clean TiN(100), MoCl5 adsorbed on a full inhibitor layer of trichloro(propyl)silane (bound by Si(nPr)Cl3 → SiC3H7Cl2* + Cl*; 1.7 per nm²), 1.78 nm² supercell by rev-vdW-DF2//r²SCAN+rVV10 (remark: not checked against measurements) → molecular adsorption energy (negative if bound) -2.69 eV
clean Ru(0001) surface, reaction CoCp2 → Co(C5H5)* + C5H5* (CoCp2 = bis(cyclopentadienyl)cobalt) at a full inhibitor layer of butanethiol (bound by BuSH → C4H9S* + ½ H2; 5.7 per nm²), less one molecule per cell,, 10 Pa gas pressure, 1.57 nm² cell by transition-state theory on r²SCAN+rVV10 (remark: not checked against measurements; an upper limit; from a constrained structure, not a true saddle; the final products' energy is unknown; the true top may be higher; with estimated vibrations) → log10 of the net rate per site in s⁻¹, ignoring competing reactions (150 °C) -11.6, log10 of the net rate per site in s⁻¹, ignoring competing reactions (250 °C) -9.6, log10 of the net rate per site in s⁻¹, ignoring competing reactions (350 °C) -8.2
a-HfO2 with a surface OH coverage of 6.7 per nm², reaction O-H* + Hf(OtBu)4 → O-Hf(OtBu)3* + tBuOH (Hf(OtBu)4 = tetrakis(tert-butoxo)hafnium) at a full inhibitor layer of (dimethylamino)trimethylsilane (bound by SiMe3(NMe2) + H* → SiC3H9* + C2H7N; 2.5 per nm²), 1.19 nm² supercell by r²SCAN+rVV10 (remark: not checked against measurements; a surface atom is drawn up, over an unknown barrier; an unconfirmed saddle; one patch of a glass that a learned potential made; the top may be a constrained point on the way into the layer) → transition-state energy (relative to the separated reactants) 0.51 eV
bare cubic TaN(100), distorted, reaction BuSH → SBu* + H* (by S-H scission, on the surface's metal atoms; BuSH = butanethiol), 1.54 nm² cell by r²SCAN+rVV10 (remark: not checked against measurements; a structure isn't fully relaxed; its electronic state is in doubt; the ideal slab's distortion is peculiar to this cell) → reaction energy (from the separated reactants to the adsorbed products, with the surface annealed) -2.78 eV
clean W(110) surface, reaction [C4H9S]* + MoCl5 → Cl* + [C4H9S]MoCl4 at a full inhibitor layer of butanethiol (bound by BuSH → C4H9S* + ½ H2; 6.1 per nm²), less one molecule per cell,, 1.48 nm² supercell by rev-vdW-DF2//r²SCAN+rVV10 (remark: not checked against measurements; the reference layer relaxed to a lower form) → reaction energy (from the separated reactants to the separated products) 0.04 eV
bare Cu(111), reaction C12H28NSi* + H2O → SiMe2(nOct)(NMe2) + OH* at a full inhibitor layer of (dimethylamino)dimethyl(octyl)silane (bound by SiMe2(nOct)(NMe2) → SiC12H28N* + ½ H2; 1.3 per nm²), 1.48 nm² cell by r²SCAN+rVV10 (remark: crowded by its periodic images) → zero-point correction to the transition-state energy (relative to the separated reactants) -0.05 eV
methylated amorphous SiO2 with 2.8 × 10¹⁴ Si-CH3/cm² and 1.4 × 10¹⁴ OH/cm² (SiOCH model), reaction C2H3O2* + N2H4 → AcOH + NHNH2* at a full inhibitor layer of acetic acid (bound by AcOH + OH* → C2H3O2* + H2O; 0.7 per nm²), 1.45 nm² supercell by r²SCAN+rVV10 (remark: one patch of a glass that a learned potential made; the slab may have a lower form) → Bader charge of the reacting Si atom at the transition state 3.30 e, Bader charge of the reacting O atom at the transition state -1.22 e, Bader charge of the reacting N atom at the transition state -1.10 e, Bader charge of the reacting H atom at the transition state 0.58 e
O-Ru(cymene)(chd·H)*-decorated amorphous Ta2O5 (4.7 OH per nm²), made by O-H* + Ru(cymene)(chd) → O-Ru(cymene)(chd·H)*, reaction Ru(cymene)(chd·H)* + H2 → Ru(chd·H)(H2)* + cymene (with the co-reactant's H-H bond parted), 1.27 nm² supercell by rev-vdW-DF2//r²SCAN+rVV10 (remark: not checked against measurements; one patch of a glass that a learned potential made; the slab has a lower form) → reaction energy (from the separated reactants to the adsorbed products) 0.12 eV, reaction energy (from the separated reactants to the separated products) 1.01 eV, desorption energy of the gaseous product 0.89 eV